Computed values

In the lab, WOBr3 (phase not stated) shows a density of 5.87 g/cm³. r2SCAN+rVV10 predicts that tungsten oxytribromide (Immm) has a calculated density of 5.78 g/cm³, a ΔE vs. competing phases of -11 meV/atom and a cohesive energy of the solid of 4.22 eV/atom.